First-principles data

B3LYP predicts that Tl₃PBr₆ [Fm-3m] has a calculated direct band gap of 1.637 eV.
HSE06 hybrid DFT gives antiperovskite Ca₃SnO a calculated direct band gap of 0.406 eV.
PET-MAD-S 1.6+D3(BJ) (machine-learned potential) gives ordered Sc₀.₅In₀.₅N [R-3m] (+2.4% uniaxial strain parallel to [1-100]) an average volume per atom of 11.9 Å3/atom.
DFT (PBEsol) gives ordered InP₀.₅As₀.₅ [R3m] a heat of formation of -0.21 eV atom⁻¹.